Computed values

Rb3AuSn4 (Pmmn), (100) face, t_film = 17.7 Å by HSE06 → γ_surf 0.24 J m⁻²
ZrSn2S2Se4 (Cm) by PBEsol (remark: doubtful: it includes the strain energy of another functional's geometry) → enthalpy of formation -0.74 eV atom⁻¹
Mo2PtPd6 (C2/m) by PET-OMat-S (machine-learned potential) → atomic volume 15.3 Å³ per atom
CaRh6As4 (P-6m2), Sn substituting for As (9-fold site), 1 in 12 by r2SCAN → substitution energy 0.54 eV
Rb2TiF5 (Immm) by PBEsol → enthalpy of formation -3.11 eV atom⁻¹
La4GaSn3 (Pmm2), Pb substituting for Ga, 1 in 4 by LDA → density of electronic states g(E) within roughly 0.4 eV on either side of the Fermi level 0.795 states/eV per atom
La3ScO (Pm-3m), neutral vacant lanthanum site, supercell of 35 atoms by HSEsol → density of electronic states g(E) within roughly 0.4 eV on either side of the Fermi level 0.809 states/eV per atom
A15 Ta3Sn by LAK → density of electronic states g(E) within roughly 0.4 eV on either side of the Fermi level 0.923 states/eV per atom